Calculated properties

When the band of the rock of CH3 bonded to Ru (the higher in wavenumber of 2 such; one mode per cell) at the reacting site after the step InMe3 → InMe2* + Me* on Ru(0001) + 1/4 ML O (hcp hollows, 2×2) (1.0 nm² supercell) is calculated with r2SCAN+rVV10 (remark: not checked against measurements; the product may have lower forms), the infrared intensity (per cell, field normal to the surface) is 0.0 km/mol.
We ran r2SCAN+rVV10 on the band of the O-H stretch of hydrogen-bonded OH bonded to two Hf (the higher in wavenumber of 2 such; one mode per cell) at the reacting site after the step O-H* + O-HfCl3* → (O)2HfCl2* + HCl (earlier: HfCl4 binds at O-H and loses Cl as HCl) on amorphous HfO₂ surface with 6.7 OH groups per nm² (1.2 nm² supercell) (remark: not checked against measurements; one small patch, and a learned potential made the glass; the product may have lower forms) and found that its infrared intensity (per cell, field normal to the surface) is 0.1 km/mol.
When the band of the N-C stretch of CH2 bonded to C and N (mixed with the C-C stretch of CH3 bonded to C; rock of CH3 bonded to C; the lower in wavenumber of 2 such; one mode per cell) at the reacting site before the step N-Hf(NH2)(NEtMe)2* + NH3 → N-Hf(NH2)2(NEtMe)* + HNEtMe (earlier: Hf(NEtMe)4 binds at N-H and loses NEtMe as HNEtMe, then NH3 replaces the grafted group's NEtMe with NH2, releasing HNEtMe) on β-Si₃N₄(0001) surface terminated with 6.0 NH₂ and 6.0 NH per nm² (1.5 nm² supercell) is calculated with rev-vdW-DF2 (remark: not checked against measurements), the infrared intensity (per cell, field normal to the surface) is 0.0 km/mol.
We ran rev-vdW-DF2 on the band of the rock of CH3 bonded to N (mixed with the antisymmetric deformation of CH3 bonded to N; the highest in wavenumber of 3 such; one mode per cell) at the reacting site before the step O-H* + (O)2Hf(C5H5)(NMe2)* → (O)3Hf(C5H5)* + HNMe2 (earlier: HfCp(NMe2)3 binds at O-H and loses NMe2 as HNMe2, then the grafted group loses NMe2 as HNMe2 to another O-H) on amorphous SiO₂ surface with 4.1 OH groups per nm² (1.5 nm² supercell) (remark: not checked against measurements; one small patch, and a learned potential made the glass) and found that its infrared intensity (per cell, field normal to the surface) is 0.6 km/mol.
We ran DFT (PBEsol) on the band of the O-H stretch of OH bonded to Ga and In (one mode per cell) at the reacting site after the step O-H* + O-HfCl3* → (O)2HfCl2* + HCl (earlier: HfCl4 binds at O-H and loses Cl as HCl) on amorphous InGaZnO4 with 6.9 OH per nm² (1.2 nm² cell) (remark: not checked against measurements; one small patch, and a learned potential made the glass; the product may have lower forms; rough, from few k-points) and found that its infrared intensity (per cell, summed over both in-plane directions) is 10 km/mol.
When the band of the bend of OH bonded to two Al (the 2nd highest in wavenumber of 3 such; one mode per cell) at the reacting site before the step Ru(dmbd)(CO)3 → Ru(dmbd)(CO)2* + CO (dmbd = 2,3-dimethylbutadiene) on hydroxylated α-Al2O3(0001), with 15.3 bridging OH per nm² (1.4 nm² cell) is calculated with r2SCAN+rVV10 (remark: not checked against measurements; less sure, as it couples to atoms that were held), the infrared intensity (per cell, field normal to the surface) is 0.0 km/mol.
We ran DFT (PBEsol) on the band of the symmetric Mo-C stretch of C bonded to Mo and O (mixed with the skeletal bend at C bonded to Mo and O; one mode per cell) at the reacting site after the step Mo(CO)6 → Mo(CO)5* + CO* on bare Cu(111) (0.9 nm² cell) (remark: not checked against measurements; the product may have lower forms) and found that its infrared intensity (per cell, field normal to the surface) is 0.3 km/mol.
When the band of the rock of CH2 bonded to C and Ir (mixed with the rock of CH3 bonded to C; one mode per cell) at the reacting site before the step ZnEt* → Zn* + Et* (earlier: ZnEt2 dissociates at its bond to Et) on bare Ir(111) (1.0 nm² cell) is calculated with DFT (PBEsol) (remark: not checked against measurements), the infrared intensity (per cell, field normal to the surface) is 0.0 km/mol.